Simulation summary

compound  space group  case  theory  result
AuCu2Li  I-4m2  ε_biax = +2.4% in the (110) plane, all other strains zero  LDA  average DOS within approximately ±0.2 eV of the Fermi level 0.272 states/eV per atom; mean Fermi velocity ⟨vF⟩ 9.603 10⁵ m/s
Cu4N  Pm-3m  lattice fixed to that of Co4N  LDA  average DOS within approximately ±0.2 eV of the Fermi level 0.259 states/eV per atom
Sr2Pt6Si  C2/m  -  HISS  average DOS within approximately ±0.2 eV of the Fermi level 0.233 states/eV per atom
TaRhNi4  F-43m  (111) in-plane biaxial strain of -2%  r2SCAN-L  average DOS within approximately ±0.2 eV of the Fermi level 1.054 states/eV per atom